Cu2O(100) with 5.6 bridging OH per nm² (a model of copper's native oxide), carrying the product of Mo(CO)6 → Mo(CO)5* + CO, H2 adsorbed, 1.43 nm² cell
functional: r2SCAN+rVV10
nearest-neighbor distance from the molecule's H to surface Cu: 2.90 Å
adsorbate net charge from Bader analysis: -0.01 e

bare Cu(111), H2 adsorbed, 0.88 nm² cell
functional: r2SCAN+rVV10
nearest-neighbor distance from the molecule's H to surface Cu: 2.99 Å
adsorbate net charge from Bader analysis: -0.01 e